Calculated properties

trigonal NbSiC2 in #156 (+2.4% isotropic strain within the (11-20) plane) was studied in DFT (LDA), where its theoretical band gap equals 0.00 eV.
hexagonal SbVS4 in #187 (opposite spins on successive (0001) layers) was studied in DFT (LDA), where its theoretical band gap equals 0.00 eV.
Within PBE+D3(BJ), trigonal ordered W0.5Mo0.5S1.5Se0.5 in #156 (-3% isotropic strain within the (0001) plane) is found to have a theoretical band gap of 0.81 eV.
orthorhombic tridymite (SiO2) in C2221 (+1% uniaxial strain along [100]) was studied in DFT-r2SCAN, where its theoretical band gap equals 6.12 eV. In the lab, unstrained SiO2 (quartz, P3121) shows a band gap of 9.0 eV (approximate).